Task: estimate the PBE+D3(BJ) result for In2SeS (P-3m1, No. 164).
Answer: effective mass of electrons 0.10 m₀

Q: What does optB88-vdW give for a neutral Ge interstitial in SiGe (Pmna) (under -3% of biaxial strain in the (001) plane, 32-atom cell)?
A: The calculated E_gap (HOMO-LUMO) is 0.000 eV.